Calculated properties

HISS run on amorphous indium gallium zinc oxide (In:Ga:Zn = 4:1:1 in atomic ratio) with interstitial hydrogen, Fermi level at the conduction band minimum, against ½H2 (remark: a learned potential made the glass; not checked against measurements) finished: SD of E_form over sites (charge state +1) = 0.22 eV, width (standard deviation) of the distribution of formation energies over sites for charge -1 (hydride centers only at -1) = 0.34 eV
transition-state theory on optB88-vdW//r2SCAN+rVV10 run on Cu (111), bare, reaction C4H10O3P* → C4H10O2P* + O* at a full inhibitor layer of butylphosphonic acid (bound by BuPO3H2 → PC4H10O3* + ½ H2; 5.4 per nm²), 1.48 nm² cell (remark: r2SCAN+rVV10 missed its lab check on layers' densities and losses; faster ways of decomposing weren't searched; other bonds change too; the product can fall back, so it assumes a further step that takes 1 s; the products may lie far above their lowest places) finished: lg(r_net / s⁻¹) per site, competing pathways excluded, T = 150 °C = -25.1, lg(r_net / s⁻¹) per site, competing pathways excluded, T = 250 °C = -20.3, lg(r_net / s⁻¹) per site, competing pathways excluded, T = 350 °C = -17.1, lg(r_net / s⁻¹) per site, competing pathways excluded, T = 450 °C = -14.7
r²SCAN run on amorphous In-Ga-Zn oxide (In:Ga:Zn = 1:2:1), O atom (bonded to 1 In, 2 Ga and 1 Zn; 2.94 Å from the defect) at interstitial H (charge -1; as H on metal; nearest metals Ga at 1.6 Å, Ga at 2.4 Å, Ga at 2.7 Å, Ga at 2.8 Å and Zn at 3.4 Å) (remark: not checked against measurements; a learned potential made the glass; usually not the lowest form at this charge; without the cell's charged background, about 0.2 eV higher per unit of positive charge; with the core hole its sign may differ) finished: initial-state O 1s core-level binding energy shift relative to the O average in the defect-free film = 0.38 eV, initial-state O 1s core-level binding energy shift relative to the same atom in the defect-free structure = -0.12 eV
HSE06 (relaxed in HSE06) run on F on O's site in amorphous In-Ga oxide (In:Ga = 3:1), at an O site originally bonded to Ga at 1.97 Å, In at 2.12 Å, In at 2.19 Å, In at 2.32 Å (remark: a learned potential made the glass; not checked against measurements; one site in one model) finished: (-/+) charge transition level below the CBM = -1.16 eV
r²SCAN run on amorphous Ga-Zn mixed oxide with a molar Ga-to-Zn ratio of 1:2, Zn atom (neighbours O at 1.86, 1.93 and 1.94 Å; nearest metal Ga at 2.84 Å; 2.45 Å from the defect) at an O vacancy (charge +1; the missing O was bonded to 4 Zn; nearest metals Zn at 1.8 Å, Zn at 2.4 Å, Zn at 2.5 Å, Zn at 2.5 Å and Ga at 3.2 Å) (remark: not checked against measurements; a learned potential made the glass; the isotropic part lacks core polarization; this form is never the stable one in HSE06) finished: A_iso(⁶⁷Zn) = 24.6 MHz, principal ⁶⁷Zn hyperfine coupling constant of smallest magnitude = 22.3 MHz, ⁶⁷Zn hyperfine tensor eigenvalue of second-largest magnitude = 23.0 MHz, ⁶⁷Zn hyperfine coupling A_zz (largest-magnitude principal value) = 28.5 MHz
r2SCAN+rVV10 run on Mo_3 cluster on uncovered β-Si3N4(0001) (remark: the surface is metastable, as it has a lower form; this method missed its lab check; reactions weren't searched for, so a lower one may exist) finished: energy of the surface-bond-breaking configuration relative to the lowest-energy intact configuration = -0.03 eV
RPBE//rev-vdW-DF2 run on the reaction Cu(hfac)2* → Cu(hfac)* + hfac* on Al-terminated θ-CuAl2(001) precovered with 0.5 hfac per nm², 1.83 nm² cell, hfac: hexafluoroacetylacetonate (remark: the surface itself rearranges; no saddle was found on the path; the top lies below the separated reactants or products) finished: E_max(proposed path) − E(gas-phase reactant) = -2.76 eV, change in peak energy of the proposed reaction pathway from the clean surface, both referenced to the gas phase = 0.23 eV
PBE0-D3(BJ) run on gaseous RhCp(C4H6), C4H6: butadiene finished: shortest center-to-ligand Rh-C distance = 2.091 Å, longest Rh–C coordination distance at the Rh center = 2.263 Å, intrinsic atomic orbital charge on the central Rh = 0.71 e, net Bader charge on the Rh center = 0.49 e
r²SCAN run on amorphous InGaZnO4 of low density (4.75 g/cm³), O atom (bonded to 2 In, 1 Ga and 1 Zn; 3.72 Å from the defect) at interstitial H (charge +1; as a hydroxyl; nearest metals Zn at 2.4 Å, Ga at 2.5 Å, Ga at 2.6 Å, In at 2.8 Å and In at 3.0 Å) (remark: not checked against measurements; a learned potential made the glass; includes a lasting rearrangement of the glass; without the cell's charged background, about 0.2 eV higher per unit of positive charge; with the core hole its sign may differ) finished: initial-state O 1s core-level binding energy shift relative to the O average in the defect-free film = 0.97 eV, initial-state O 1s core-level binding energy shift relative to the same atom in the defect-free structure = 0.25 eV
harmonic transition-state theory on RPBE//rev-vdW-DF2 run on RuO4* → RuO3* + O* on Ru-precovered, Al-terminated RuAl(100) (22.3 Ru/nm²), 1.07 nm² cell (remark: the program warned about an electronic state; it may split as it lands; the surface itself rearranges; the layer rearranges into a lower form than its reference; the layer is metastable; may be too fast, as any rise to the separated fragments isn't counted) finished: lg(k_fwd/s⁻¹) at 200 °C = -2.2, lg(k_fwd/s⁻¹) at 300 °C = 0.6, lg(k_fwd/s⁻¹) at 400 °C = 2.5
CCSD(T)//ωB97X-D3(BJ) run on the gas-phase dissociative ionization e⁻ + RhOBr → RhBr⁺ + O + 2 e⁻ (remark: not checked against measurements; some of this molecule's thresholds have a large triples correction) finished: thermodynamic threshold energy at 0 K = 12.63 eV
r2SCAN ΔSCF on r2SCAN+rVV10 geometries run on bare (110)-oriented tungsten surface, Ti atom (in C8H23N4Ti; bonded to H and 4 N) of reacted Ti(NMe2)4 (split into C8H23N4Ti (on W) and H (on W)), coverage 0.88 per nm² (remark: not checked against measurements; other products may be lower; less sure for a transition metal in a compound) finished: core-level Ti 2p3/2 binding-energy shift (relative to Ti bonded to 4 N in gaseous Ti(NMe2)4, after adding the adsorbate-free surface's work function) = -0.76 eV, initial-state part of the Ti 2p3/2 shift (relative to Ti bonded to 4 N in gaseous Ti(NMe2)4, after adding the adsorbate-free surface's work function) = 2.34 eV, final-state (screening) part of the Ti 2p3/2 shift (relative to Ti bonded to 4 N in gaseous Ti(NMe2)4, after adding the adsorbate-free surface's work function) = -3.10 eV
r²SCAN run on Zn-Si co-doped wurtzite AlN with 16.7% Zn and 16.7% Si on the cation sites, (0001) film at -2% biaxial strain, one quasi-random Al32Zn8Si8N48 cell, single domain (remark: not checked against measurements) finished: e33 = 0.83 C/m², e31 = -0.65 C/m², e15 = -0.43 C/m², effective thin-film piezoelectric coefficient e31,f = -0.86 C/m²
r²SCAN run on Ga2O3 in the amorphous state, O atom (neighbours Ga at 1.83 Å (which has 4 O), Ga at 1.92 Å (5 O), Ga at 1.93 Å (4 O)), defect-free, quenched sample 2 (remark: not checked against measurements; a learned potential made the glass) finished: initial-state O 1s core-level binding energy shift relative to the O average in the defect-free film = 0.19 eV
HSE06 run on zincblende Si0.5Ge0.5 (F-43m), substitutional Fe on the Si site, an ordered alloy, net spin 4 μB at charge 0 and 5 μB at charge -1 (remark: the spin is unsure; from an extrapolated curve; such barriers missed their lab check, and real ones can be far lower) finished: classical electron-capture energy barrier from the crossing of the configuration-coordinate curves, initial charge 0 = 1.94 eV, classical activation energy for hole capture at charge -1, from the CC diagram = 0.24 eV
r2SCAN+rVV10 run on GeH4 adsorbed on chlorinated m-HfO2(-111) (2.3 nm⁻² terminal Cl, 6.9 nm⁻² bridging Cl), coverage 0.76 per nm², intact finished: minimum non-bonding separation of adsorbate Ge from surface Cl = 3.77 Å, maximum change in Ge–H bond length upon adsorption = 0.005 Å
r²SCAN run on amorphous In-Ga-Zn oxide (In:Ga:Zn = 3:1:1), In atom (bonded to 5 O; to 6 O without the defect; 2.42 Å from the defect) at an O vacancy (charge 0; the missing O was bonded to 2 In and 2 Zn; nearest metals In at 1.8 Å, Zn at 2.0 Å, Zn at 2.1 Å, In at 2.4 Å and Zn at 3.2 Å) (remark: not checked against measurements; a learned potential made the glass; with the core hole its sign may differ) finished: initial-state In 1s core-level binding energy shift relative to the In average in the defect-free film = 0.40 eV, initial-state In 1s core-level binding energy shift relative to the same atom in the defect-free structure = 0.40 eV
r2SCAN on r2SCAN+rVV10 geometries run on am-SiO2 with a surface F concentration of 4.1 at./nm², Cl atom (in CH3AlCl; bonded to Al) of reacted AlMe2Cl (split into CH3AlCl (on O) and CH3 (on Si)), coverage 0.69 per nm² (remark: one small patch, and a learned potential made the glass; the surface is metastable, as it has a lower form; other products may be lower) finished: ground-state partial charge on Cl from Bader analysis = -0.82 e, net Bader charge of the core-ionized chlorine atom, core-hole charge included = 0.02 e, gain in QTAIM electron population of the adsorbate due to the core hole (exaggerates the charge transfer) = 0.12
ωB97M-V//ωB97X-D3(BJ) run on gaseous MnS2⁻, anion of: manganese disulfide (remark: spin-contaminated) finished: GS spin multiplicity = 5
RPBE on rescaled rev-vdW-DF2 geometries run on Ni substituting for one Rh atom 4.5 Å beneath the stepped Rh(211) surface (remark: the same calculation in rev-vdW-DF2 missed its lab check on pure metals) finished: substitutional defect formation energy E_f (μ_Ni from ferromagnetic bulk Ni, μ_Rh from bulk Rh) = 0.19 eV
ωB97M-V//ωB97X-D3(BJ) run on gaseous NbF4(NCO), name: tetrafluoro(isocyanato)niobium finished: energy of the relaxed cation relative to the cation at the neutral geometry = -1.49 eV, ΔE for anion relaxation from the neutral equilibrium structure = -0.72 eV
HSE06 + a hydrogenic model with r2SCAN's band mass run on wurtzite InN (P63mc), Sn on In's site (remark: an unsure finite-size correction; this method missed its lab check) finished: (0/+) charge transition level above the VBM = 0.68 eV, (0/+) charge transition level below the CBM = 0.00 eV
LDA run on wurtzite GaN with Li on 12.5% of the cation sites and Zr on 25% of the cation sites, stress-free, one quasi-random Ga30Zr12Li6N48 cell, single domain (remark: not checked against measurements) finished: elastic constant C11 = 251 GPa, elastic constant C12 = 125 GPa, elastic constant C13 = 109 GPa, elastic constant C33 = 179 GPa, elastic constant C44 = 72 GPa
LAK on r2SCAN geometries run on amorphous In-Ga-Zn-O (In:Ga:Zn = 5:1:3), O atom (bonded to 3 In; 3.13 Å from the defect) at interstitial H (charge -1; as a hydroxyl; nearest metals In at 2.4 Å, In at 2.6 Å, In at 2.6 Å, Ga at 2.7 Å and In at 3.0 Å) (remark: such values missed their lab check; a learned potential made the glass; the structure isn't a minimum in HSE06; it may ionize in a larger cell; metals trap two of the electrons, and in HSE06 such forms are almost never as stable as charge +1) finished: ¹⁷O NMR quadrupolar coupling parameter C_Q = 4.11 MHz